Simulation summary

SG4 predicts that BaNiZn (space group P-6m2) has an average volume per atom of 23.7 Å3/atom.
GFN1-xTB (tight binding) gives orthorhombic Sn2Ge5C (space group Cmm2) (ε_biax = -0.8% in the (100) plane) an average volume per atom of 22.1 Å3/atom.